DFT results

SnSi3 [P-4m2], uniaxial strain ε = -3% along [100]; DFT-r2SCAN; strain-induced change in total energy: 9.456 meV/atom; tension-positive uniaxial stress: -4.396 GPa
Hf2InN [R-3m]; HSE12s (remark: without LO-TO splitting); highest-frequency Γ mode without LO–TO splitting: 545 cm-1
Zr6CN5 [P-31m]; DFT-PBEsol; electrical resistivity at 300 K: 21.3 uOhm cm
Ga5InN6 [P3m1]; DFT-PBEsol; mean atomic volume: 12.0 Å³/atom
Ga6PNSb4 [C222]; optB88-vdW; electronic density of states near the Fermi level (within about 0.4 eV): 0.201 states/eV per atom
Cu3Au-type MnZn3; DFT-PBEsol (remark: not the ground state; without LO-TO splitting); highest-frequency Γ mode without LO–TO splitting: 246 cm-1
Nb2VCN2 [Cm]; DFT-HSE06; calculated bandgap energy: 0.00 eV
Rb2YScS4 [P2/m]; DFT-r2SCAN; softest optical mode frequency at q = 0 (negative if unstable): 65.29 cm-1; orientationally averaged electronic relative permittivity εr,∞: 4.751; static refractive index n(0) averaged over directions: 2.180
CoPd8 [I4/mmm]; PET-OMat-S (machine-learned potential); softest optical mode frequency at q = 0 (negative if unstable): 107.0 cm-1
HgB2C8N8 [P-3m1]; rVV10; G_VRH: 5.62 GPa; Young's modulus (Voigt–Reuss–Hill average): 15.23 GPa; single-crystal elastic constant C11: 28.36 GPa; single-crystal elastic constant C12: 16.47 GPa; single-crystal elastic constant C13: 9.30 GPa; single-crystal elastic constant C33: 31.66 GPa
Zn3CdSSe2Te [P1], uniaxial strain ε = +1.6% along [001]; DFT-PBEsol; strain-induced change in total energy: 1.275 meV/atom; tension-positive uniaxial stress: 1.067 GPa
PbHgSeTe [Cm]; DFT-PBEsol; D_calc: 7.985 g/cm^3; ⟨dNN⟩: 2.778 Å; lattice parameter a: 7.564 Å; lattice constant b: 4.391 Å; lattice parameter c: 15.59 Å; angle β between the conventional lattice vectors a and c: 99.18 degrees
AgAl4 [I4/mmm]; DFT-r2SCAN (remark: doubtful); electronic density of states near the Fermi level (within about 0.2 eV): 0.304 states/eV per atom
In4GaPAs4 [R3m], +1.5% biaxial strain in the (0001) plane; HISS; mean atomic volume: 26.8 Å³/atom
NaICl2 [P6_3/mmc]; DFT-HSE06; mean atomic volume: 33.1 Å³/atom
Pd3AgCu2 [P4/mmm]; SG4; mean atomic volume: 13.9 Å³/atom